Simulation summary

We ran r2SCAN+rVV10 on C12H14N4S2 (space group P-1) and found that its K0 is 12 GPa.
We ran r2SCAN+rVV10 on Rh2Y6Te3S (space group C2/m) and found that its K0 is 72 GPa.